{"formula": "Si: the Si(001) surface with 1 Ge and 2 Si added, structure 349b95", "xc": "PBEsol", "relative energy (starting structure = 0) [eV]": 0.27}